[HSE06] Sc2SeS (P63/mmc), (11-20) surface, 7.3 Å film (remark: doubtful: it includes the strain energy of another functional's geometry): surface energy σ = 1.07 J/m²
[MS2] K₂NaNbSe₄ (I4̄2m, no. 121), (100) slab, film 12.0 angstroms in thickness (remark: doubtful: it includes the strain energy of another functional's geometry): surface energy σ = 0.20 J/m²
[r2SCAN] Ge₃Ni₂Sc (I4/mmm, no. 139), (001) slab, film 11.9 angstroms in thickness: surface energy σ = 1.34 J/m²
[SevenNet-0 (machine-learned potential)] O₁₂ReSc₆ (R3̄, no. 148), (112̄0) slab, film 9.2 angstroms in thickness: surface energy σ = 1.01 J/m²
[PBEsol] B2 AuSc, (110) slab, film 9.5 angstroms in thickness: surface energy σ = 1.28 J/m²
[r²SCAN+D3(BJ)+SOC] CdHgTe₅Zn₃ (Cm, no. 8), (010) slab, film 8.8 angstroms in thickness (remark: doubtful: it includes the strain energy of another functional's geometry): surface energy σ = 0.37 J/m²
[MACE-MPA-0 (machine-learned potential)] Sc₃Se₂Te₂ (C2/m, no. 12), (110) slab, film 3.7 angstroms in thickness: surface energy σ = 0.47 J/m²
[r²SCAN+SOC] MgPt₄Sc₅ (P4/mmm, no. 123), (101) slab, film 9.8 angstroms in thickness (remark: doubtful: it includes the strain energy of another functional's geometry): surface energy σ = 1.69 J/m²